Crystal; Space group; Theory; Energy of formation [eV/atom]
NbTi₃O₈; C2/m; PBEsol; -3.01